{"formula": "Ni₂B", "sg": "I4/mcm", "case": "(2 1 1) surface, slab: large", "xc": "r2SCAN", "E_ads(H) from r2SCAN [eV]": -0.68, "E_ads(Cl) from r2SCAN [eV]": -1.36, "r2SCAN-calculated ΔΔE_ads(H − Cl) [eV]": 0.68}
{"formula": "KBa7Ni9Ru3Zn4GeAs15", "sg": "Pmm2", "case": "(001) surface", "xc": "r2SCAN", "E_ads(H) from r2SCAN [eV]": 0.21}
{"formula": "Mn3FeCo4Sb2", "sg": "R-3m", "case": "(0001) surface", "xc": "r2SCAN", "E_ads(H) from r2SCAN [eV]": -0.56, "CO adsorption energy using the regularized-restored SCAN (r²SCAN) functional [eV]": -1.89, "E_ads(H) − E_ads(CO) (r²SCAN) [eV]": 1.33}
{"formula": "AuPt₃", "sg": "R3m", "case": "(0001) surface, slab: large", "xc": "r2SCAN", "E_ads(H) from r2SCAN [eV]": -0.48, "E_ads(S) from r2SCAN [eV]": -0.74, "r2SCAN-calculated ΔΔE_ads(H − S) [eV]": 0.26}
{"formula": "BiPd₂Rh₂Mg₃", "sg": "P4/nmm", "case": "(0 0 1) surface", "xc": "r2SCAN", "E_ads(H) from r2SCAN [eV]": -0.65}
{"formula": "Cr₄LiN₅", "sg": "I4/m", "case": "(0 0 1) surface, slab: large", "xc": "r2SCAN", "E_ads(H) from r2SCAN [eV]": -0.73, "E_ads(Cl) from r2SCAN [eV]": -0.63, "r2SCAN-calculated ΔΔE_ads(H − Cl) [eV]": -0.11}
{"formula": "AlCo₄Fe₆Mn", "sg": "Pmma", "case": "(0 0 1) surface", "xc": "r2SCAN", "E_ads(H) from r2SCAN [eV]": 0.01, "E_ads(N) from r2SCAN [eV]": -1.21, "r2SCAN-calculated ΔΔE_ads(H − N) [eV]": 1.21}
{"formula": "HfGeTe", "sg": "P4/nmm", "case": "(001) surface, slab: large", "xc": "r2SCAN", "E_ads(H) from r2SCAN [eV]": 0.57}